First-principles data

Calculations on Se substituting for I (site 2 of 2) in Cs4AgI3 in Cmmm (1 in 12) with r2SCAN meta-GGA yield a substitution energy of 2.4 eV.